Task: estimate the r2SCAN meta-GGA result for an O atom (bonded to 2 In and 2 Zn; 3.65 Å from the defect) at interstitial H (charge +1; as a hydroxyl; nearest metals In at 2.7 Å, Zn at 2.8 Å, In at 2.8 Å, In at 3.1 Å and In at 3.1 Å) in a-InGaZnO₄ (cooling rate 270 K/ps) (remark: not checked against measurements; a learned potential made the glass; includes a lasting rearrangement of the glass; without the cell's charged background, about 0.2 eV higher per unit of positive charge; with the core hole its sign may differ).
Answer: O 1s binding energy shift without final-state effects, relative to the O average in the defect-free film -0.07 eV and initial-state ΔBE(O 1s) vs. the same atom without the defect 0.01 eV